First-principles data

Calculations on CoRuSi2Ge2 in R-3m with PBEsol yield a density of 6.891 g/cm³, a mean distance to the nearest neighbour of 2.349 Å, a lattice constant a of 3.797 Å, a lattice constant c of 20.93 Å and a mean distance from the Ru site to its 8 nearest neighbours of 2.536 Å.

With PBEsol, we obtain for SnSiSe4 in C2 a density of 4.191 g/cm³, a mean distance to the nearest neighbour of 2.354 Å, a lattice constant a of 5.782 Å, a lattice constant b of 11.75 Å, a lattice constant c of 10.84 Å and a β of the conventional cell of 95.32 °.

Calculations on Ca2ZrPbO6 in Fm-3m with PBEsol yield a density of 5.582 g/cm³, a mean distance to the nearest neighbour of 2.218 Å, a lattice constant a of 8.266 Å and a mean distance from the Ca site to its 12 nearest neighbours of 2.923 Å.

Calculations on GaAl2N3 in P3m1 with PBE yield a density of 4.162 g/cm³, a mean distance to the nearest neighbour of 1.912 Å, a lattice constant a of 3.147 Å, a lattice constant c of 7.710 Å and a mean distance from the N site to its 4 nearest neighbours of 1.927 Å.